Computed values

At the HSE06 hybrid DFT level, GeC5 [P3m1] (-1.2% (0001) biaxial strain) shows a computed band gap of 1.44 eV.
According to PBE0@PBE, AuCsO [Cmcm] has a computed band gap of 3.14 eV.
According to PBE+D3(BJ), Sb6TeSe5 [P3m1] (same cell size and shape as Bi6TeSe5) has a computed band gap of 0.00 eV.
At the HSE06 hybrid DFT level, Al2Tl2SSe3 [P3m1] (ε = -2.4% along [1-100], all other strain components zero) shows a computed band gap of 1.29 eV.
According to HSE06@PBE, monoclinic zinc tungsten oxide (+1% biaxial (001) strain at constant perpendicular cell length) has a computed band gap of 4.64 eV.
At the MS2 level, hafnium zirconate (HfZrO4) [P-4m2] (+1% uniaxial strain parallel to [110]) shows a computed band gap of 4.56 eV.
At the HSE06 hybrid DFT level, carborundum (SiC) [P-6m2] (+2% uniaxial strain parallel to [1-100]) shows a computed band gap of 2.43 eV. When unstrained SiC (phase not stated) is measured, the band gap is 2.9 eV.
According to TASK, Fe2Ge3 [P-4c2] has a computed band gap of 0.37 eV.
At the DFT (PBE) level, a two-dimensional (2D) nanosheet of lead monoxide (PbO) shows a computed band gap of 2.55 eV.
At the DFT (PBE) level, Cs2SiBrI5 [I4mm] shows a computed band gap of 0.25 eV.
According to HSE06@PBE, CdSnS2 [P-6m2] has a computed band gap of 0.93 eV.
According to r2SCAN meta-GGA, Na2GeSnO4 [P-6m2] (remark: doubtful: so small a gap may close between the k-points) has a computed band gap of 0.04 eV.
At the WC level, SrTl [Pm-3m] shows a computed band gap of 0.00 eV.
According to r2SCAN+rVV10, Ge2Ga2Te5 [P-3m1] (-1.2% (0001) biaxial strain) has a computed band gap of 0.00 eV.
At the PBE0@PBE level, ZrHf3O8 [P-4m2] shows a computed band gap of 7.09 eV.
At the HSE06@PBE level, Zn2GeP2Cl2 [C2] shows a computed band gap of 1.46 eV.
At the r2SCAN meta-GGA level, a sheet of In2SSeTe shows a computed band gap of 0.00 eV.
At the LDA (VWN) level, MgCdSe2 [R3m] (+1% biaxial strain in the (10-10) plane) shows a computed band gap of 0.93 eV.
At the PBE+D3(BJ) level, Hg2Sb2Te5 [P-3m1] (+1% (0001) biaxial strain) shows a computed band gap of 0.00 eV.
At the HSE06@PBE level, SnCdCs2Br5Cl [Amm2] (at 4 GPa) shows a computed band gap of 0.62 eV.
At the HSE06@PBE level, Sn5MgO6 [P4mm] (+1.6% (001) biaxial strain) shows a computed band gap of 1.22 eV.
At the PBE0 level, Ti2ZrBa3O9 [P4mm] (at 5 GPa) shows a computed band gap of 4.01 eV.
At the mBJ level, Zn2SSe [P63mc] shows a computed band gap of 2.91 eV.
At the HSE06@PBE level, GeSiO4 [C2] shows a computed band gap of 6.28 eV.